Simulation summary

monoclinic C16H16N2O4Zn (#13) / r²SCAN+rVV10 / magnitude of the Zn quadrupole coupling constant 7.82 MHz / max. NQR freq. (Zn) 2.33 MHz